DFT results

Compound & Case & Method & Remark & Result \\
\hline
amorphous 2:3:1 indium-gallium-zinc oxide & O atom (bonded to 1 In, 1 Ga and 1 Zn; 3.52 Å from the defect) at an O vacancy holding one H (charge +1; as H on metal; the missing O was bonded to 2 In and 1 Ga; nearest metals Ga at 1.7 Å, In at 2.1 Å, In at 3.3 Å, In at 3.5 Å and Ga at 3.6 Å) & r2SCAN & not checked against measurements; a learned potential made the glass; without the cell's charged background, about 0.2 eV higher per unit of positive charge; with the core hole its sign may differ & O 1s binding energy shift in the initial-state approximation, relative to the O mean in the pristine film -0.27 eV; change in the atom's initial-state O 1s binding energy on introducing the defect -0.01 eV \\
H$_2$* on H-precovered Ru(0001), 7.9 H nm⁻² & lateral cell area: 1.02 nm² & r2SCAN+rVV10//rev-vdW-DF2 & the same calculation in rev-vdW-DF2 missed its lab check on clean surfaces & adsorbate binding energy (negative = attractive) -0.68 eV \\
ZrO$_2$ in the polar orthorhombic Pca2_1 phase & (001) film, +1% biaxial strain, single domain, axis 1 = long axis, axis 3 ∥ P (fluorite reference) & r2SCAN+rVV10 & not checked against measurements & d$_{33}$,f along the film normal -5.51 pm/V \\
reaction Mo(EtCp)2* + O* → Mo(cyclo[C(CHCH3)CHCHCHCH])(EtCp)* + OH* on Mo(110) & - & optB88-vdW//rev-vdW-DF2 & the same calculation in rev-vdW-DF2 missed its lab check; the barrier may be too low, as DFT didn't follow the whole path & transition-state energy relative to the separately adsorbed reactants 2.01 eV \\
outward diffusion of N at the Si-terminated NiSi2(111) surface & 2.0 N atoms/nm², from its most stable site up to 2.58 Å deep to that on the surface & BEEF-vdW + harmonic transition-state theory on rescaled rev-vdW-DF2 geometries and vibrations & not checked against measurements; a whole plane shifted sideways, so it may depend on the slab's size & base-10 logarithm of the rate constant in s⁻¹ at 200 °C 5.3; base-10 logarithm of the rate constant in s⁻¹ at 300 °C 6.6; base-10 logarithm of the rate constant in s⁻¹ at 400 °C 7.6 \\
O2 adsorbed on Al/Co-terminated CoAl(110) & - & rev-vdW-DF2 & this method missed its lab check on binding energies; some starts fell apart, so it may be short-lived & ΔG$_{ads}$ (harmonic approximation, 200 °C, 10 Pa) -1.04 eV; ΔG$_{ads}$ (harmonic approximation, 300 °C, 10 Pa) -0.79 eV; ΔG$_{ads}$ (harmonic approximation, 400 °C, 10 Pa) -0.55 eV \\
reaction TaF5(g) + 5/2 [AlH(CH3)2]2(g) → Ta(s) + 1/2 Al(CH3)3(g) + 4 Al(CH3)2F(g) + 1/2 Al(CH3)F2(g) + 5/2 H2(g) & - & ωB97M-V with measured sublimation enthalpies & this method missed its lab check & reaction enthalpy at 298 K -0.75 eV \\
Al single atom + V_S(top) in free-standing 1T-HfS$_2$ monolayer & - & rev-vdW-DF2 on r2SCAN+rVV10 geometries & the same calculation in r2SCAN+rVV10 missed its lab check & binding energy at the most stable site, relative to the free atom (positive = bound) 2.51 eV; transition-state energy for penetration relative to the free atom -0.44 eV; most favorable site energy, adatom on the perfect sheet as reference -0.03 eV; energy difference between the penetration transition state and an adatom on the pristine sheet, positive if the transition state is higher 2.03 eV \\